DFT results

monoclinic hafnia, complex formed by Sn substituting for Hf and Zr substituting for Hf, charge 0, atom: Zr with 7 O at 2.05 to 2.27 Å, part of the defect
functional: r²SCAN ΔSCF
remark: such values missed their lab check, which had only other elements
core-level Zr 3d binding-energy shift (relative to Zr on Hf's site at charge 0): 0.04 eV
initial-state part of the Zr 3d shift (relative to Zr on Hf's site at charge 0): 0.04 eV
final-state (screening) part of the Zr 3d shift (relative to Zr on Hf's site at charge 0): 0.00 eV

a-ZrO<sub>2</sub>-coated a-Al<sub>2</sub>O<sub>3</sub>, Zr atom (bonded to 6 O at 1.94 to 2.49 Å; 2.6 Å from the defect's centre; 0.5 Å into the amorphous ZrO2 from the interface) at an O vacancy (charge +2; 2.0 Å into the amorphous Al2O3 from the interface) in a stack
functional: HSE06 ΔSCF
remark: atoms' shifts narrowly missed their lab check; one small model of the interface; includes a wider rearrangement of the stack
core-level Zr 3d binding-energy shift (relative to the mean line inside the amorphous ZrO2 without the defect): 0.42 eV

orthorhombic Hf<sub>0.5</sub>Zr<sub>0.5</sub>O<sub>2</sub>(100) slab supported on non-crystalline SiO<sub>2</sub>, Zr atom (bonded to 7 O at 1.99 to 2.62 Å; 3.3 Å from the defect's centre; 1.5 Å into the orthorhombic Hf0.5Zr0.5O2 from the interface) at an O vacancy with added N (charge +5; 1.0 Å into the amorphous SiO2 from the interface) in a stack
functional: r²SCAN ΔSCF on HSE06 geometries
remark: atoms' shifts narrowly missed their lab check; one small model of the interface; the alloy is an ordered stand-in; includes a wider rearrangement of the stack; atoms move off their sites; the passivant doesn't stay bonded at the defect; a final state kept from drawing electrons into an empty level
core-level Zr 3d binding-energy shift (relative to the same atom without the defect): 1.11 eV

monoclinic zirconium dioxide, complex formed by Nb substituting for Zr and interstitial O, charge -1, atom: Zr with 8 O at 2.07 to 2.39 Å, 2.2 Å from the defect
functional: HSE06 ΔSCF on r²SCAN geometries
remark: such values missed their lab check, which had only other elements
core-level Zr 3d binding-energy shift (relative to the perfect crystal): 0.03 eV